Compound, Case, Theory, Remark, Result
gaseous AsMe2(NHMe), name: dimethyl(methylamino)arsine, ωB97M-V without VV10//ωB97X-D3(BJ), -, dipole moment 1.11 D
surface reaction CCCCC_ads → CCCC_ads + C_ads at the Si-terminated (10-12) surface of NbSi2, -, r2SCAN+rVV10//rev-vdW-DF2, the same calculation in rev-vdW-DF2 missed its lab check; the surface itself rearranges, "ETS − EIS, with the adsorbed reactant as initial state 1.43 eV"
isolated system of one neutral barium atom and one neutral iridium atom, "head-on approach along the lowest potential curve found, at the stated c.m. energy", scalar-relativistic ωB97M-V, not checked against measurements, internuclear separation at closest approach for E = 300 eV 1.021 angstrom; internuclear separation at closest approach for E = 1000 eV 0.770 angstrom; internuclear separation at closest approach for E = 3000 eV 0.568 angstrom
melt-quenched amorphous InGaZnO4 (quench rate 3 K/ps), "O atom (bonded to 2 In, 1 Ga and 1 Zn at 1.85 to 2.52 Å), defect-free, melt-quenched sample 8", HSE06 on r2SCAN geometries, such values missed their lab check; a learned potential made the glass, NQCC C_Q for ¹⁷O 3.32 MHz